Computed values

Within SevenNet-l3i5 (machine-learned potential), tetragonal Ni2CuAl4 intermetallic (I4/mmm, #139) is found to have an energy of formation of -0.45 eV per atom.

triclinic VCsOBrCl3 (P1, #1) was studied in DFT-HSE06, where its energy of formation equals -1.69 eV per atom.

monoclinic hafnium zirconium zinc nitride (Hf3ZrZn2N2) (Cm, #8) was studied in BEEF-vdW (remark: doubtful: it includes the strain energy of another functional's geometry), where its energy of formation equals -0.93 eV per atom.

triclinic WTeCl4 (P-1, #2) was studied in HSE06+D3(BJ), where its energy of formation equals -0.70 eV per atom.

Within DFT-HSE06, monoclinic Bi3Cs3Te2SSe3 (Cm, #8) is found to have an energy of formation of -0.76 eV per atom.

Within MACE-MPA-0 (machine-learned potential), rhombohedral NiAgCu3 intermetallic (R3m, #160) is found to have an energy of formation of 0.12 eV per atom.

Within DFT-PBEsol, monoclinic sodium aluminum sulfide (NaAlS2) (C2/c, #15) is found to have an energy of formation of -1.20 eV per atom.

Within r2SCAN+rVV10, CdSeO4 (Pmn21) (remark: doubtful: it includes the strain energy of another functional's geometry) is found to have an energy of formation of -1.04 eV per atom. Measurements on CdSeO4 (phase not stated) find a formation enthalpy of -633 kJ/mol (single crystal, 298 K).

rhombohedral TlSiP (R3m, #160) was studied in DFT-PBEsol, where its energy of formation equals 0.19 eV per atom.

AgSeO4 (P-1) was studied in DFT-HSE06 (remark: doubtful: it relaxed to a cell whose proportions differ from the given one's by over 8%), where its energy of formation equals -0.34 eV per atom.

gamma-Nb4N3 (I4/mmm) was studied in DFT-PBEsol, where its energy of formation equals -1.17 eV per atom.

Within DFT-PBEsol, cubic TaCr intermetallic (Pm-3m, #221) is found to have an energy of formation of -0.02 eV per atom.

Within DFT-PBEsol, Zr3NbAg2 (P4/mmm) is found to have an energy of formation of -0.03 eV per atom.

Within TM, tetragonal CaFe2Al3 intermetallic (P4/mmm, #123) is found to have an energy of formation of -0.17 eV per atom.

tetragonal MoAu2Ag intermetallic (P4/mmm, #123) was studied in DFT-PBEsol, where its energy of formation equals 0.09 eV per atom.

Within DFT-PBEsol, monoclinic MgSiP2 (magnesium silicon phosphide) (Cm, #8) is found to have an energy of formation of -0.35 eV per atom.